Computed values

When [WO₂(H₃SiO₄)₂(H₂O)₂] dissolved in water (octahedral, singlet, ligand bound by 2 O, protonated at O ×6; ligand, in any protonation state: silicate) is calculated with B3LYP-D4/C-PCM with 12 explicit outer waters, the W–O(ligand) distance (mean) is 1.928 Å, the average W=O bond length is 1.743 Å, the average tungsten–water bond length is 2.312 Å, the number of hydrogen bonds donated to outer-sphere water molecules is 5 and the number of solute–outer water hydrogen bonds with the solute as acceptor is 7. We ran B3LYP-D4/C-PCM with 12 explicit outer waters on [WO₃(H₂SiO₄)(H₂O)]2- (solvent: water) (octahedral, singlet, ligand bound by 2 O, protonated at O ×2; ligand, in any protonation state: silicate) and found that its W–O(ligand) distance (mean) is 2.178 Å, its average W=O bond length is 1.776 Å, its average tungsten–water bond length is 2.439 Å, its number of hydrogen bonds donated to outer-sphere water molecules is 2 and its number of solute–outer water hydrogen bonds with the solute as acceptor is 10.